Calculations on the gas-phase reaction Si3H8 + HF → SiH(SiH3)2F + H2 with PBE0-D3(BJ) yield an imaginary frequency of the transition state (absolute value) of 1089 cm-1, a transition-state F-H bond length (bond being broken) of 1.252 Å, a transition-state Si-H bond length (bond being broken) of 1.708 Å, a H-H distance of the forming bond at the TS of 0.940 Å and a TS Si-F bond distance (bond being made) of 2.001 Å.